| Compound | Space group | System | Method | Remark | Result |
|---|---|---|---|---|---|
| thermal ALD of NiAl on Al/Ni-terminated NiAl(110) from Ni(tmeda)Cl2, then AlH3(N(CH3)3) | - | doses: 10 Pa for 2 s then 100 Pa for 10 s, with 5 s purges, tmeda: tetramethylethylenediamine | a mean-field microkinetic model on r2SCAN+rVV10//rev-vdW-DF2 (worse than guessing on published processes) | this model missed its lab check; the model has no sink for the precursor's carbon, so any that stays limits growth; the precursor may be bound too weakly, as this method favours another spin; the cycles deposit an excess of the co-reactant's metal, with solid AlN favoured; the co-reactant alone keeps depositing its own metal | net growth per cycle (GPC) of Al at 200 °C 49 atoms/nm²; net growth per cycle (GPC) of Ni at 200 °C 0.014 atoms/nm² |
| non-crystalline In-Ga oxide of metal composition In:Ga = 3:1 | - | In atom (with a share of the trapped electrons; neighbours O at 2.17, 2.25, 2.26, 2.28 and 2.42 Å; nearest metal In at 3.11 Å; 3.41 Å from the defect) at interstitial H (charge -1; as a hydroxyl; nearest metals In at 2.5 Å, In at 2.5 Å, In at 2.8 Å, In at 3.0 Å and In at 3.1 Å) | HSE06 ΔSCF on r2SCAN geometries | not checked against measurements; a learned potential made the glass; it may ionize in a larger cell; metals trap two of the electrons, and in HSE06 such forms are almost never as stable as charge +1; includes a lasting rearrangement of the glass; without the cell's charged background, about 0.2 eV higher per unit of positive charge | ΔBE(In 3d) relative to the In mean in the defect-free film -0.33 eV |
| silicon (Si) | - | B_Si, charge -1, atom: Si with 1 B at 2.08 Å and 3 Si at 2.39 Å, 2.1 Å from the defect | r2SCAN ΔSCF | such values missed their lab check; one k-point can split like atoms by about 0.3 eV; the frozen core may make Si's shifts 10 to 20% too large | Si 2p BE shift vs. pristine crystal -0.32 eV; initial-state component of the silicon 2p XPS chemical shift, referenced to the defect-free host -0.33 eV; screening contribution to the Si 2p binding-energy shift with respect to the pristine crystal 0.01 eV |
| ruthenium (Ru) | P6_3/mmc, #194 | under a constant hydrostatic pressure of 4 GPa, in tension along [0001], other stresses relaxed, stress and strain counted from the hydrostatic state | DFT-r2SCAN | - | true stress at 1% elongation 6.03 GPa; true stress at 2.5% elongation 14.5 GPa; true stress at 5% elongation 27.2 GPa; true stress at 7.5% elongation 37.7 GPa |
| gaseous AsO2F | - | name: fluorodioxoarsenic | binary-encounter-Bethe (BEB) theory on Hartree-Fock orbitals with an ωB97M-V threshold | not checked against measurements | peak electron-impact total ionization cross section (TICS) 5.99 Å²; electron ionization (EI) cross-section peak energy 102 eV |
| amorphous SiO2 surface carrying 4.1 × 10¹⁴ OH/cm² | - | band of the rock of CH3 bonded to N (the 2nd highest in wavenumber of 6 such; one mode per cell) at the reacting site after the step O-H* + SiMe2(NMe2)2 → O-SiMe(NMe2)2* + CH4, 1.5 nm² cell | r2SCAN+rVV10 | such values missed their lab check in r2SCAN+rVV10; one small patch, and a learned potential made the glass; the product may have lower forms | harmonic wavenumber 1267 1/cm |
| a-InGaZnO4 (cooling rate 3 K/ps) | - | O atom (bonded to 1 Ga and 2 Zn; 3.12 Å from the defect) at an O vacancy holding one H (charge +1; as H on metal; the missing O was bonded to 1 In and 2 Ga; nearest metals Ga at 1.5 Å, Ga at 2.0 Å, In at 2.5 Å, In at 3.2 Å and Ga at 3.6 Å) | HSE06 on r2SCAN geometries | such values missed their lab check; a learned potential made the glass; includes a lasting rearrangement of the glass | ¹⁷O quadrupolar coupling constant C_Q 4.82 MHz |
| α-alumina | - | Li_Al | r2SCAN with HSE06 band edges | a further charge may be stable | max. stable charge state q 0.00 e; lowest charge state that is stable -2 e |